DFT results

DFT-LDA gives TaMo3S8 in P-6m2, #187 (-1.5% biaxial strain in the (0001) plane, other dimensions held) a density of states within about 0.4 eV of the Fermi level of 0.173 states/eV per atom.

GLLB-SC predicts that Ga3Al3AsP5 in P1, #1 (at 1 GPa) has a hole mass (harmonic mean over directions) of 0.300 m_e.

DFT (PBE) gives Ca2MnNbO6 in P4/mmm, #123 a density of states within about 0.2 eV of the Fermi level of 0.161 states/eV per atom and a largest spin moment on one atom of 3.297 μB.

DFT (PBEsol) predicts that Be12Cr in I4/mmm, #139 has a volume of 8 Å³/atom.

DFT (PBE) predicts that Al7P3As4 in C2, #5 (+2% biaxial strain in the (001) plane) has a lattice constant a of 12.84 Å, a lattice constant b of 5.746 Å, a lattice constant c of 8.765 Å, a density of 3.013 g/cm³, a mean distance to the nearest neighbour of 2.432 Å and a shortest distance from As to its first shell of neighbours of 2.483 Å.

GW (G₀W₀@PBE) predicts that GeSiO4 in Cmmm, #65 has a theoretical band gap of 5.4 eV.

PBE0 gives HfZr2TiO8 in I-42m a theoretical smallest direct gap of 6.033 eV.

PET-MAD-S 1.6 (machine-learned potential) gives zinc-blende SiGe (+2.4% biaxial strain in the (110) plane) an energy relative to the unstrained cell of 13.09 meV/atom and a mean in-plane stress, positive in tension of 3.892 GPa.